DFT results

HSE06 gives a chlorine-for-tellurium substitution (Cl_Te) (site 2 of 4) in monoclinic Hg₂ZnSTe₂ [Cm, No. 8] (site fraction 1/12) a calculated widest gap near the Fermi level of 0.244 eV and a calculated gap between filled and empty levels of 0.000 eV.

r2SCAN+rVV10 predicts that Pd substituting for Ga in wurtzite GaAs [P63mc] (1 in 18) has a largest spin moment on one atom of 0.251 μB.

r2SCAN gives neutral antisite gallium on the germanium sublattice (Ga_Ge) in tetragonal LaRh₂GaGe [I4mm, No. 107] (25-atom host supercell, chemical potentials taken from the elemental phases) a formation energy of 0.24 eV.

HISS predicts that Ta substituting for Zr (next to 3 S and 3 Se) in a sheet of Zr2TiS3Se3 (1 in 6) has a net spin moment of the cell of 1 μB.

HSE06 predicts that the (001) surface of NdAsO4 [I41/a] (5.7 Å film) has a net magnetic moment of 0.50 μB/atom.

r2SCAN+rVV10 predicts that monoclinic Ga₇AlP₈ [Cm, No. 8] has a calculated widest gap near the Fermi level of 0.951 eV and a calculated gap between filled and empty levels of 0.951 eV.

AM05 gives a (101) film of Fe₄CoSi (around 11 Å in thickness, indices relative to the ordered structure's axes, outermost Fe exchanged for Os) a net magnetic moment of 1.14 μB/atom.

HISS+SOC predicts that monoclinic Rb₂SnZn₂Te₄ [C2/m, No. 12] has a calculated smallest direct gap of 1.524 eV.